Calculated properties

| formula | theory | unit-cell parameter a [Å] | crystal density [g cm⁻³] | mean nearest-neighbor separation [Å] | minimum first-shell coordination distance d_min of Ge [Å] | largest Ge–ligand distance in the first coordination shell [Å] |
|---|---|---|---|---|---|---|
| half-Heusler NbIrGe | r2SCAN | 5.988 | 11.07 | 2.593 | 2.593 | 2.593 |